## NaSe in Cmce
WC results
electron band mass: 0.39 m₀

## C18H8N4O2 in C2/m
DFT (r2SCAN) results
remark: doubtful
electron band mass: 1.45 m₀

## CsCl-type MgO, at 12 GPa
hybrid DFT (HSE06) results
electron band mass: 0.32 m₀

## ScSb3Se4Te2 in Cm, -3% uniaxial strain along [010], other dimensions held
r²SCAN+rVV10 results
electron band mass: 0.32 m₀

## C17H22B10 in P-1, at 1 GPa
DFT (LDA) results
remark: doubtful
electron band mass: 4.18 m₀

## O6Si2Ti in C2, +1.8% shear strain between [001] and [010]
DFT (r2SCAN) results
remark: doubtful
electron band mass: 6.52 m₀

## AuInS2 in P4_2/m, -0.5% biaxial strain in the (001) plane
MGGAC results
electron band mass: 1.76 m₀

## LiRhSbY in F-43m
HISS results
electron band mass: 0.31 m₀

## C6H6AlIO2 in P-1, at 0.5 GPa
rVV10 results
electron band mass: 2.90 m₀

## FH3Si in P2_1/c, +0.75% shear strain between [001] and [010]
DFT (LDA) results
electron band mass: 1.09 m₀

## InS in P6_3/mmc, at 2 GPa
HSE06+D3 results
electron band mass: 0.18 m₀
lab value: InS (orthorhombic, Pnnm) at ambient pressure: electron mass = 0.4 m_e

## C6H8N2O2S in P2_1/c
r²SCAN+D3(BJ) results
remark: doubtful
electron band mass: 1.89 m₀

## Bi2Ge2S5, atomically thin sheet
revTPSS results
electron band mass: 0.15 m₀

## C2As2F12N2Te4 in P21/c, at 4 GPa
HISS results
remark: doubtful
electron band mass: 1.29 m₀

## AlAsGaP in P3m1, +3% biaxial strain in the (0001) plane, other dimensions held
WC results
electron band mass: 0.07 m₀

## CdMg2S4Zn in Cm
vdW-DF-cx results
electron band mass: 0.19 m₀

## orthorhombic CaF2
DFT (LDA) results
electron band mass: 0.74 m₀

## O5SeSn2 in P-42_1c
LAK results
electron band mass: 1.14 m₀

## Ag5ClS2 in C2/m
DFT-PBEsol results
electron band mass: 0.29 m₀

## Ca3SeTe2 in P-3m1
hybrid DFT (HSE06) results
electron band mass: 0.35 m₀

## C8H26Al2N4 in P-1, at 4.5 GPa
r²SCAN+D4 results
electron band mass: 1.34 m₀

## C6H4S4 in P2_1/c, at 1.5 GPa
r²SCAN+D3(BJ) results
remark: doubtful
electron band mass: 1.17 m₀

## Be3Cd2S5 in I-4m2
MS0 results
electron band mass: 0.29 m₀

## Al6Si5 in R-3c, -1% uniaxial strain along [0001]
TPSS results
electron band mass: 0.42 m₀